DFT results

InGaZnO4 (amorphous, low density, 5.53 g/cm³), Ga atom (neighbours O at 1.81, 1.84 and 1.89 Å; H at 1.63 Å; nearest metal Ga at 2.99 Å; 1.63 Å from the defect) at an O vacancy holding one H (charge +1; as H on metal; the missing O was bonded to 1 In, 1 Ga and 1 Zn; nearest metals Ga at 1.7 Å, Zn at 2.0 Å, In at 2.3 Å, Ga at 2.8 Å and Ga at 3.3 Å) by r2SCAN meta-GGA (remark: such values missed their lab check; a learned potential made the glass; includes a lasting rearrangement of the glass) => ⁷¹Ga NMR quadrupolar coupling parameter C_Q 16.1 MHz, quadrupole asymmetry parameter η 0.49
a-InGaZnO (In:Ga:Zn = 1:3:6), Ga atom (bonded to 4 O; 2.81 Å from the defect) at interstitial H (charge +1; as a hydroxyl; nearest metals Zn at 2.4 Å, Zn at 2.5 Å, Zn at 2.5 Å, Zn at 2.6 Å and Ga at 2.8 Å) by HSE06 on r2SCAN geometries (remark: such values missed their lab check; a learned potential made the glass) => ⁷¹Ga NMR quadrupolar coupling parameter C_Q 20.9 MHz
amorphous In-Ga-Zn oxide (In:Ga:Zn = 1:3:2), Ga atom (neighbours O at 1.87, 1.88 and 1.92 Å; H at 1.59 Å; nearest metal Zn at 2.85 Å; 1.59 Å from the defect) at an O vacancy holding two H (charge +2; as one H on metal and a hydroxyl; the missing O was bonded to 1 Ga and 3 Zn; nearest metals Ga at 1.7 Å, Zn at 2.1 Å, Zn at 2.2 Å, Zn at 2.7 Å and Ga at 3.0 Å) by LAK on r2SCAN geometries (remark: such values missed their lab check; a learned potential made the glass; includes a lasting rearrangement of the glass) => ⁷¹Ga NMR quadrupolar coupling parameter C_Q -10.4 MHz, quadrupole asymmetry parameter η 0.61
In-Ga-O in the amorphous phase (In:Ga at. ratio 1:2), Ga atom (bonded to 5 O; 3.72 Å from the defect) at interstitial H (charge -1; as H on metal; nearest metals Ga at 1.5 Å, Ga at 2.2 Å, Ga at 2.8 Å, Ga at 3.1 Å and Ga at 3.7 Å) by r2SCAN meta-GGA (remark: such values missed their lab check; a learned potential made the glass; usually not the lowest form at this charge; includes a lasting rearrangement of the glass) => ⁷¹Ga NMR quadrupolar coupling parameter C_Q -29.2 MHz, quadrupole asymmetry parameter η 0.48
Ga-Zn-O in the amorphous phase (Ga:Zn at. ratio 5:1), Ga atom (bonded to 5 O; 3.66 Å from the defect) at interstitial H (charge +1; as a hydroxyl; nearest metals Zn at 2.4 Å, Ga at 2.6 Å, Ga at 2.6 Å, Zn at 2.8 Å and Zn at 2.8 Å) by r2SCAN meta-GGA (remark: such values missed their lab check; a learned potential made the glass; the sign means little, as η is near 1) => ⁷¹Ga NMR quadrupolar coupling parameter C_Q -7.8 MHz, quadrupole asymmetry parameter η 0.94
amorphous In-Ga-Zn oxide (In:Ga:Zn = 2:1:1), Ga atom (bonded to 4 O; 3.94 Å from the defect) at an O vacancy holding one H (charge -1; as H on metal; the missing O was bonded to 3 In and 1 Ga; nearest metals In at 1.8 Å, In at 2.4 Å, Ga at 2.6 Å, In at 3.5 Å and In at 3.6 Å) by HSE06 on r2SCAN geometries (remark: such values missed their lab check; a learned potential made the glass; it may ionize in a larger cell; metals trap two of the electrons, and in HSE06 such forms are almost never as stable as charge +1; includes a lasting rearrangement of the glass) => ⁷¹Ga NMR quadrupolar coupling parameter C_Q -7.6 MHz
Ga2O3 in the amorphous state, Ga atom (bonded to 5 O; to 4 O without the defect; 3.90 Å from the defect) at an O vacancy (charge 0; the missing O was bonded to 3 Ga; nearest metals Ga at 1.6 Å, Ga at 1.6 Å, Ga at 1.9 Å, Ga at 3.4 Å and Ga at 3.5 Å) by HSE06 on r2SCAN geometries (remark: such values missed their lab check; a learned potential made the glass; the sign means little, as η is near 1) => ⁷¹Ga NMR quadrupolar coupling parameter C_Q 21.1 MHz
a-InGaZnO (In:Ga:Zn = 2:1:3), Ga atom (bonded to 5 O; 3.00 Å from the defect) at interstitial H (charge -1; as a hydroxyl; nearest metals Zn at 2.4 Å, Ga at 2.5 Å, In at 2.7 Å, In at 2.7 Å and In at 2.7 Å) by LAK on r2SCAN geometries (remark: such values missed their lab check; a learned potential made the glass; metals trap two of the electrons, and in HSE06 such forms are almost never as stable as charge +1; includes a lasting rearrangement of the glass) => ⁷¹Ga NMR quadrupolar coupling parameter C_Q -15.5 MHz
amorphous In-Ga oxide (In:Ga = 1:1), Ga atom (neighbours O at 1.80, 1.86 and 1.89 Å; H at 1.62 Å; nearest metal Ga at 2.83 Å; 1.62 Å from the defect) at an O vacancy holding one H (charge -1; as H on metal; the missing O was bonded to 1 In and 2 Ga; nearest metals Ga at 1.9 Å, Ga at 2.0 Å, In at 2.2 Å, In at 3.1 Å and Ga at 3.2 Å) by HSE06 on r2SCAN geometries (remark: such values missed their lab check; a learned potential made the glass; it may ionize in a larger cell; metals trap two of the electrons, and in HSE06 such forms are almost never as stable as charge +1) => ⁷¹Ga NMR quadrupolar coupling parameter C_Q -21.4 MHz, quadrupole asymmetry parameter η 0.67
amorphous In-Ga-Zn oxide (In:Ga:Zn = 4:2:3), Ga atom (bonded to 4 O; to 5 O without the defect; 2.82 Å from the defect) at an O vacancy holding one H (charge -1; as H on metal; the missing O was bonded to 3 In; nearest metals In at 1.7 Å, In at 2.1 Å, In at 2.3 Å, Ga at 3.0 Å and Zn at 3.1 Å) by r2SCAN meta-GGA (remark: such values missed their lab check; a learned potential made the glass; it may ionize in a larger cell; metals trap two of the electrons, and in HSE06 such forms are almost never as stable as charge +1; the sign means little, as η is near 1) => ⁷¹Ga NMR quadrupolar coupling parameter C_Q 11.8 MHz, quadrupole asymmetry parameter η 0.92
a-InGaZnO (In:Ga:Zn = 2:2:1), Ga atom (bonded to 4 O at 1.84 to 1.86 Å), melt-quench model no. 8, without defects by HSE06 on r2SCAN geometries (remark: such values missed their lab check; a learned potential made the glass) => ⁷¹Ga NMR quadrupolar coupling parameter C_Q 14.2 MHz
a-InGaZnO (In:Ga:Zn = 2:3:1), Ga atom (bonded to 4 O; 3.74 Å from the defect) at an O vacancy holding two H (charge 0; as two H on metals; the missing O was bonded to 1 In and 2 Ga; nearest metals Ga at 1.8 Å, In at 2.1 Å, Ga at 2.5 Å, Zn at 3.3 Å and Ga at 3.4 Å) by LAK on r2SCAN geometries (remark: such values missed their lab check; a learned potential made the glass) => ⁷¹Ga NMR quadrupolar coupling parameter C_Q 28.8 MHz